First-principles data

PBEsol ΔSCF on r2SCAN+rVV10 geometries run on bare Ru(0001) surface, C atom (bonded to 3 H and N; one of 6 alike) of intact adsorbed HfCp(NMe2)3, adsorbed at a surface density of 0.99 × 10¹⁴ per cm² (remark: not checked against measurements) finished: ΔBE(C 1s) vs. C bonded to 3 H and N in HfCp(NMe2)3(g) (adsorbate-free surface work function added) = -0.09 eV
PBEsol ΔSCF on r2SCAN+rVV10 geometries run on bare α-Al2O3(0001), C atom (bonded to H and 2 C; one of 3 alike) of intact adsorbed pyridine, coverage 0.73 per nm² (remark: not checked against measurements; less sure, as electrons probably drifted into a level that the hole pulls down) finished: C 1s core-level shift with respect to C with H and 2 C neighbors in free pyridine, mean over 3 such atoms = 0.46 eV
RPBE ΔSCF on r2SCAN+rVV10 geometries run on bare Cu(111), C atom (bonded to 3 H and C; 6.6 Å above the adsorbate-free surface's top heavy atom) of intact adsorbed Si(OEt)4, coverage 0.67 per nm² (remark: not checked against measurements; a charge-transfer final state, so the main line may lie higher) finished: core-level C 1s binding-energy shift (relative to C bonded to 3 H and C in gaseous Si(OEt)4, after adding the adsorbate-free surface's work function) = 0.60 eV
r2SCAN ΔSCF on r2SCAN+rVV10 geometries run on α-cristobalite SiO2(101) with 4.9 single silanols per nm², C atom (in a molecule with no bond to the surface; bonded to 3 H and Ga) of intact adsorbed GaMe, coverage 0.61 per nm² (remark: not checked against measurements; at best metastable, as a reacted form is lower) finished: core-level C 1s binding-energy shift (relative to C bonded to 3 H and Ga in gaseous GaMe) = -0.69 eV, initial-state part of the C 1s shift (relative to C bonded to 3 H and Ga in gaseous GaMe) = 0.11 eV, final-state (screening) part of the C 1s shift (relative to C bonded to 3 H and Ga in gaseous GaMe) = -0.80 eV